Computed values

CoPd₃In₂Se₆ (P3̄m1) by r²SCAN → imaginary part of the interband dielectric function at 3 eV 13, imaginary part of the interband dielectric function at 5 eV 7.0
BaPtAuSn₂ (P4/nmm) by r²SCAN → imaginary part of the interband dielectric function at 0.5 eV 42, imaginary part of the interband dielectric function at 0.75 eV 28, imaginary part of the interband dielectric function at 1 eV 23, imaginary part of the interband dielectric function at 1.25 eV 24, imaginary part of the interband dielectric function at 1.5 eV 22, imaginary part of the interband dielectric function at 2 eV 14
Rh₄AlSi₃ (R3) by r²SCAN → imaginary part of the interband dielectric function at 3 eV 17, imaginary part of the interband dielectric function at 5 eV 9.9
Ni₄Ag₂Si₇ (C2/m) by r²SCAN → imaginary part of the interband dielectric function at 0.5 eV 29, imaginary part of the interband dielectric function at 0.75 eV 28, imaginary part of the interband dielectric function at 1 eV 35, imaginary part of the interband dielectric function at 1.25 eV 34, imaginary part of the interband dielectric function at 1.5 eV 25, imaginary part of the interband dielectric function at 2 eV 19